DFT results

GGA-PBE gives a (0 0 1) slab of GeNi2 (Pnma) (7.3 Å film) a mean nearest-neighbour distance of 2.389 Å, a distance between the top and bottom atomic planes of the slab of 5.957 Å and a minimum nearest-neighbour distance of 2.268 Å.
GGA-PBEsol gives a (11-20) slab of breithauptite (NiSb) (P63/mmc) (3.9 Å film) a mean nearest-neighbour distance of 2.472 Å, a distance between the top and bottom atomic planes of the slab of 2.547 Å and a minimum nearest-neighbour distance of 2.472 Å.
GGA-PBE predicts that a (11-20) slab of Al2CaPbSi (P3m1) (8.7 Å film) has a mean nearest-neighbour distance of 2.666 Å, a distance between the top and bottom atomic planes of the slab of 7.851 Å and a minimum nearest-neighbour distance of 2.449 Å.
GGA-PBE predicts that a (1 1 1) slab of Co (Fd-3m) (9.4 Å film) has a mean nearest-neighbour distance of 2.380 Å, a distance between the top and bottom atomic planes of the slab of 7.452 Å and a minimum nearest-neighbour distance of 2.255 Å.
GGA-PBE predicts that the (11-20) surface of Ga2AlPAs2 (P3m1) (4.0 Å film) has a mean nearest-neighbour distance of 2.372 Å, a distance between the top and bottom atomic planes of the slab of 2.593 Å and a minimum nearest-neighbour distance of 2.307 Å.
r²SCAN gives a (1 0 0) slab of N3Ti2Zr (C2/m) (13.0 Å film) a mean nearest-neighbour distance of 2.104 Å, a distance between the top and bottom atomic planes of the slab of 10.97 Å and a minimum nearest-neighbour distance of 1.986 Å.
rev-vdW-DF2 gives a 2D form of CrTaTe4 (Pmn21) (2 layers) a mean nearest-neighbour distance of 2.711 Å, an out-of-plane distance between the outermost atoms of 10.43 Å and an average interlayer spacing of 6.742 Å.
LDA predicts that a (11-20) slab of CdMgS5Zn3 (R3m) (5.8 Å film) has a mean nearest-neighbour distance of 2.279 Å, a distance between the top and bottom atomic planes of the slab of 4.459 Å and a minimum nearest-neighbour distance of 2.217 Å.
GGA-PBEsol predicts that a (0 1 0) slab of BaBrSb (Fdd2) (10.2 Å film) has a mean nearest-neighbour distance of 2.976 Å, a distance between the top and bottom atomic planes of the slab of 7.370 Å and a minimum nearest-neighbour distance of 2.725 Å.
PBE+D3(BJ) gives a 2D form of GaInSe2 (R3m) (3 layers) a mean nearest-neighbour distance of 2.572 Å, an out-of-plane distance between the outermost atoms of 21.45 Å and an average interlayer spacing of 8.163 Å.
GGA-PBEsol predicts that a (0 1 0) slab of Al2AsGa2P2Sb (Cm) (6.0 Å film) has a mean nearest-neighbour distance of 2.395 Å, a distance between the top and bottom atomic planes of the slab of 4.877 Å and a minimum nearest-neighbour distance of 2.320 Å.
GGA-PBEsol predicts that a (1 0 0) slab of FeB-type SiTi (9.7 Å film) has a mean nearest-neighbour distance of 2.445 Å, a distance between the top and bottom atomic planes of the slab of 8.091 Å and a minimum nearest-neighbour distance of 2.371 Å.
GGA-PBE predicts that a (1 0 0) slab of tetragonal rutile O2V (4.6 Å film) has a mean nearest-neighbour distance of 1.800 Å, a distance between the top and bottom atomic planes of the slab of 4.186 Å and a minimum nearest-neighbour distance of 1.796 Å.
r²SCAN predicts that the (100) surface of SrCu2Sb2 (P4/nmm) (9.0 Å film) has a mean nearest-neighbour distance of 2.728 Å, a distance between the top and bottom atomic planes of the slab of 7.307 Å and a minimum nearest-neighbour distance of 2.552 Å.
GGA-PBEsol gives a (11-20) slab of Be2Co4GaGe (R-3m) (9.6 Å film) a mean nearest-neighbour distance of 2.316 Å, a distance between the top and bottom atomic planes of the slab of 8.164 Å and a minimum nearest-neighbour distance of 2.280 Å.
GGA-PBEsol gives the (111) surface of NiAg3 (Pm-3m) (9.0 Å film) a mean nearest-neighbour distance of 2.698 Å, a distance between the top and bottom atomic planes of the slab of 6.832 Å and a minimum nearest-neighbour distance of 2.648 Å.
GGA-PBEsol predicts that a (0 1 0) slab of MnP-type PdSi (Pnma) (5.2 Å film) has a mean nearest-neighbour distance of 2.386 Å, a distance between the top and bottom atomic planes of the slab of 3.162 Å and a minimum nearest-neighbour distance of 2.380 Å.
GGA-PBE gives a (0 1 0) slab of Sb2Se5Sn2 (Cm) (11.8 Å film) a mean nearest-neighbour distance of 2.668 Å, a distance between the top and bottom atomic planes of the slab of 9.542 Å and a minimum nearest-neighbour distance of 2.581 Å.
GGA-PBEsol predicts that a (0001) thin film of NiPt2 (about 13 Å thick ({111} on the underlying cubic axes), with Ir for the outermost Pt) has a mean nearest-neighbour distance of 2.540 Å, an out-of-plane distance between the outermost atoms of 10.45 Å and a minimum distance d_min from a substitution site to any atom in the rest of the slab of 2.511 Å.
PBE+D3(BJ) predicts that a 2D form of Br4CuGa (P2/m) (3 layers) has a mean nearest-neighbour distance of 2.551 Å, an out-of-plane distance between the outermost atoms of 15.27 Å and an average interlayer spacing of 6.108 Å.
GGA-PBEsol predicts that a (11-20) slab of nickeline (AsNi) (7.2 Å film) has a mean nearest-neighbour distance of 2.327 Å, a distance between the top and bottom atomic planes of the slab of 5.506 Å and a minimum nearest-neighbour distance of 2.285 Å.
GGA-PBE gives a (11-20) slab of Al3AsGaSb3 (R3m) (4.3 Å film) a mean nearest-neighbour distance of 2.563 Å, a distance between the top and bottom atomic planes of the slab of 2.871 Å and a minimum nearest-neighbour distance of 2.421 Å.
rev-vdW-DF2 predicts that a sheet of CoNiBr4 (P2/m) (1 layer) has a mean nearest-neighbour distance of 2.536 Å, an out-of-plane distance between the outermost atoms of 2.897 Å, a unit cell dimension a of 3.605 Å and a lattice parameter b of 6.356 Å.
GGA-PBEsol gives a (1 1 0) slab of Nb (18.5 Å film) a mean nearest-neighbour distance of 2.793 Å, a distance between the top and bottom atomic planes of the slab of 15.99 Å and a minimum nearest-neighbour distance of 2.760 Å.
r²SCAN predicts that a (1 0 0) slab of GaIn3Se2Te2 (C2) (8.1 Å film) has a mean nearest-neighbour distance of 2.628 Å, a distance between the top and bottom atomic planes of the slab of 7.297 Å and a minimum nearest-neighbour distance of 2.440 Å.
GGA-PBEsol predicts that the (010) surface of SrSiN2 (P21/c) (10.9 Å film) has a mean nearest-neighbour distance of 1.907 Å, a distance between the top and bottom atomic planes of the slab of 9.429 Å and a minimum nearest-neighbour distance of 1.639 Å.
r²SCAN gives a (1 0 0) slab of CN3Ta2W2 (Imm2) (5.8 Å film) a mean nearest-neighbour distance of 2.096 Å, a distance between the top and bottom atomic planes of the slab of 4.221 Å and a minimum nearest-neighbour distance of 2.013 Å.
GGA-PBEsol gives the (001) surface of MgSiO3 (C2/m) (22.1 Å film) a mean nearest-neighbour distance of 1.701 Å, a distance between the top and bottom atomic planes of the slab of 20.96 Å and a minimum nearest-neighbour distance of 1.589 Å.
GGA-PBEsol predicts that a (11-20) slab of 2H delafossite CuInO2 (8.3 Å film) has a mean nearest-neighbour distance of 1.892 Å, a distance between the top and bottom atomic planes of the slab of 6.590 Å and a minimum nearest-neighbour distance of 1.807 Å.
GGA-PBEsol gives the (010) surface of Ta2As3P (Cm) (6.7 Å film) a mean nearest-neighbour distance of 2.504 Å, a distance between the top and bottom atomic planes of the slab of 5.222 Å and a minimum nearest-neighbour distance of 2.422 Å.
GGA-PBE predicts that the (001) surface of TiGeSi (P2/c) (9.1 Å film) has a mean nearest-neighbour distance of 2.547 Å, a distance between the top and bottom atomic planes of the slab of 8.289 Å and a minimum nearest-neighbour distance of 2.458 Å.
GGA-PBE gives a (1 0 1) slab of CoNiSi4 (P4/mmm) (6.2 Å film) a mean nearest-neighbour distance of 2.301 Å, a distance between the top and bottom atomic planes of the slab of 4.494 Å and a minimum nearest-neighbour distance of 2.279 Å.